Compound & Case & Functional & Remark & Transition level above valence band of diamond (0/-1) [eV] \\
\hline
C_3≡C• dangling bond near the interface of SiO$_2$ on diamond(111) & 0.9 Å into the diamond from interface 2 & HSE06 & one site in one model; this method failed its lab check on Si and SiC & 3.19 \\